When L12 Ni₃Ge [#221] (under 8 GPa pressure) is calculated with PBEsol, the lattice parameter a is 3.486 Å, the ρ_calc is 9.748 g/cm3, the mean nearest-neighbor separation is 2.465 Å, the shortest Ni–X distance (X in the first shell) is 2.465 Å, the d_max from Ni to its first coordination shell is 2.465 Å and the relative volume change is -3.339 %. In the lab, Ni3Ge (Cu3Au type, Pm-3m) at ambient pressure shows a = 3.567 Å.